formula; system; method; remark; result
Si-Ge cleavage by aqueous HF/HCl in a Si(GeH₃)(OH)₂-GeH₃ cluster representing SiGe; 3 further explicit waters, etchant at 1 mol/L, its parts already together, associative path; LC-ωPBE-D3(BJ)/SMD//B3LYP-D4; "this method missed its lab check; in ωB97M-V/SMD it lies below a neighboring minimum, so is no barrier from that side"; Gibbs energy of the third transition state relative to the separated reactants (2 H transfers, 25 °C) 74.3 kJ/mol
Co at the Cu(111)/3C-SiC(111) coincidence interface with Si-terminated SiC; one solute atom per 0.72 nm², matched at 13:9 surface cells, rotated by 13.9°, SiC strained by -1.4% and -1.4%; DFT (PBEsol); "not checked against measurements; an idealized interface, with no sites tried inside the SiC"; segregation energy from a substitutional site in bulk Cu (negative if bound) (most stable site) -0.46 eV